Task: estimate the TPSS result for monoclinic NbLiS₃ (Cc) (under an applied pressure of 16 GPa) (remark: doubtful: it includes the strain energy of another functional's geometry).
Answer: ΔH relative to R3̄c -130.0 meV per atom

Q: What does PBE give for Y2O3 (R-3) (at 2 GPa) (remark: doubtful: it includes the strain energy of another functional's geometry)?
A: The ΔH relative to R3̄c is 64.16 meV per atom.

Q: What does MACE-MPA-0 (machine-learned potential) give for LaFeO3 (Imma) (at 3 GPa)?
A: The ΔH relative to R3̄c is -2.14 meV per atom.

Task: estimate the PBEsol result for Sc2O3 (C2/m) (at 4 GPa).
Answer: ΔH relative to R3̄c 50.21 meV per atom

Task: estimate the PBE result for cubic perovskite YAlO3 (Pm-3m) (at 2 GPa) (remark: doubtful: it includes the strain energy of another functional's geometry).
Answer: ΔH relative to R3̄c 102.2 meV per atom